Computed values

Within DFT-PBEsol, monoclinic HgPbSSe (#6) is found to have an energy relative to the composition-weighted average of PbHgS2 and PbHgSe2 in their P3m1 forms of 4.225 meV/atom.